DFT results

* silicon carbide (P6_3mc), Na in an interstitial site at the Si core of the sessile vacancy-type Frank partial, 4H, 1/4[0001] Burgers vector, ⟨11-20⟩ line, (0001) fault, lowest core configuration found, one defect per 12.3 Å of dislocation line: r2SCAN dNN(Na) at the dislocation core, q = +1 2.23 angstrom, Löwdin atomic charge of Na at the dislocation core (defect charge state +1) 0.79 e, separation between the most favourable binding site and the centre of the dislocation core in charge state +1 1.1 angstrom, excess Voronoi cell volume in the defect-free core at its preferred segregation site (charge state +1) 11.3 %